Computed values

Crystal & Space group & System & Method & Result \\
\hline
trigonal Ga$_2$AlAs$_2$Bi & P3m1 & - & PET-OMAD-S (machine-learned potential) & lowest zone-centre optic mode frequency (negative when imaginary) 24.30 cm-1 \\
monoclinic GaRhGd & C2/m & - & GGA-PBEsol & average volume per atom 19.7 A^3/atom \\
ordered TiMo0.5W0.5Ag3Al3 & #69 & uniaxially strained by -2.4% along [010] & GGA-PBEsol & computed band gap 0.00 eV \\
cubic Co$_2$HfMg & Fm-3m & - & LAK & average volume per atom 14.6 A^3/atom \\